Compound & Space group & Case & Theory & Result \\
\hline
Zr$_3$Ir$_2$Cu & Cmmm & - & WC & density of states within about 0.2 eV of the Fermi level 0.637 states/eV per atom \\
Li2RhGa & F-43m & +1.2% biaxial strain in the (001) plane & GW (G0W0 from PBEsol) & density of states within about 0.2 eV of the Fermi level 0.343 states/eV per atom; mean Fermi velocity 7.484 10⁵ m/s \\
In$_2$Al$_3$NSb$_4$ & R3m & - & r2SCAN meta-GGA & density of states within about 0.2 eV of the Fermi level 0.119 states/eV per atom \\
Fe$_3$CoSi$_4$ & R3 & (0001)-plane biaxial strain: +1.2% & DFT (PBEsol) & density of states within about 0.2 eV of the Fermi level 0.809 states/eV per atom; spin polarisation near the Fermi level -1.41 %; largest spin moment on one atom 0.675 μB; energy relative to the unstrained cell 4.311 meV/atom; mean in-plane stress, positive in tension 5.128 GPa \\
PdAu & R$\bar{3}$m & (11$\bar{2}$0)-plane biaxial strain: -1.5% & DFT (PBEsol) & density of states within about 0.2 eV of the Fermi level 0.733 states/eV per atom; mean Fermi velocity 4.700 10⁵ m/s; energy relative to the unstrained cell 5.417 meV/atom; mean in-plane stress, positive in tension -3.725 GPa \\
La3HgO & Pm-3m & - & WC & density of states within about 0.2 eV of the Fermi level 0.677 states/eV per atom \\
TiNb2Ga3 & Cmmm & - & r2SCAN meta-GGA & density of states within about 0.2 eV of the Fermi level 0.413 states/eV per atom; shear modulus (Hill average) 58.57 GPa; Young's modulus (Hill average) 155.3 GPa; Poisson's ratio (Hill average) 0.326; longitudinal speed of sound in a polycrystal 5.441 km/s; transverse speed of sound in a polycrystal 2.766 km/s \\
RuCo$_2$Ir$_2$ZnGa$_2$ & P4mm & - & rVV10 & density of states within about 0.2 eV of the Fermi level 0.486 states/eV per atom; spin polarisation near the Fermi level 27.81 %; largest spin moment on one atom 1.567 μB \\
CuPtNi$_2$Al$_2$ & Amm2 & [001] axis strained by +1.6%, remaining dimensions unchanged & r2SCAN+rVV10 & density of states within about 0.2 eV of the Fermi level 0.415 states/eV per atom; energy relative to the unstrained cell 2.482 meV/atom; uniaxial stress, positive in tension 3.900 GPa \\
Ti$_2$Co$_3$Al & P4/mmm & - & DFT (PBEsol) & density of states within about 0.2 eV of the Fermi level 0.777 states/eV per atom; spin polarisation near the Fermi level 26.87 %; largest spin moment on one atom 0.848 μB \\
CaHf2Pt3 & P4/mmm & - & DFT-LDA & density of states within about 0.2 eV of the Fermi level 0.604 states/eV per atom \\
NiZn & Pm$\bar{3}$m & lattice fixed to that of NiNb & HSE06 hybrid DFT & density of states within about 0.2 eV of the Fermi level 0.293 states/eV per atom; spin polarisation near the Fermi level -7.54 %; largest spin moment on one atom 0.629 μB \\
PbNiO$_3$ & Pm$\bar{3}$m & - & MN15-L & density of states within about 0.2 eV of the Fermi level 0.600 states/eV per atom \\
La2HfRh4Ge3 & P-4m2 & -2% biaxial strain in the (100) plane & r2SCAN meta-GGA & density of states within about 0.2 eV of the Fermi level 0.488 states/eV per atom; energy relative to the unstrained cell 9.743 meV/atom; mean in-plane stress, positive in tension -3.945 GPa \\
Sr$_2$Pt$_4$Ga$_3$Al & P$\bar{4}$m2 & ε_[001] = +1%, uniaxial & r2SCAN meta-GGA & density of states within about 0.2 eV of the Fermi level 0.464 states/eV per atom; energy relative to the unstrained cell 0.155 meV/atom; uniaxial stress, positive in tension 0.624 GPa \\
PdIn2F5 & P4/mmm & -1% biaxial strain in the (001) plane & DFT-LDA & density of states within about 0.2 eV of the Fermi level 0.068 states/eV per atom \\
Sr$_2$CoGe & R3m & - & HSE06 hybrid DFT & density of states within about 0.2 eV of the Fermi level 0.794 states/eV per atom \\
CoSe2 & C2/m & - & DFT-LDA & density of states within about 0.2 eV of the Fermi level 0.367 states/eV per atom \\
TiTa$_2$NiSi$_4$ & Pmm2 & pressurized to 6 GPa & DFT (PBEsol) & density of states within about 0.2 eV of the Fermi level 0.674 states/eV per atom \\
Pt$_3$TeSe$_5$ & R3 & - & r2SCAN-L & density of states within about 0.2 eV of the Fermi level 0.222 states/eV per atom \\
ZrAlNi$_6$ & P4/mmm & lattice fixed to that of ZrCoNi$_6$ & HISS & density of states within about 0.2 eV of the Fermi level 0.277 states/eV per atom \\
MoP$_2$ & C2/m & ε_[001] = -2.4%, uniaxial & DFT (PBEsol) & density of states within about 0.2 eV of the Fermi level 0.264 states/eV per atom; energy relative to the unstrained cell 8.379 meV/atom; uniaxial stress, positive in tension -7.546 GPa \\
TaAlN & P4/nmm & - & HSE12 & density of states within about 0.2 eV of the Fermi level 0.248 states/eV per atom \\
PbHgSe2 & P4/mmm & - & HSE06 hybrid DFT & density of states within about 0.2 eV of the Fermi level 0.211 states/eV per atom \\